SnCdO3 (#161), neutral F at an interstitial site, supercell of 40 atoms; r2SCAN-L; M_tot per cell: 1 Bohr magnetons; maximum spin magnetic moment on a single atom: 0.486 Bohr magnetons
ordered Ge0.4375Si0.5625 (#8), neutral missing Si atom (site 1 of 9), supercell of 48 atoms; DD-RSH-CAM; maximum spin magnetic moment on a single atom: 0.162 Bohr magnetons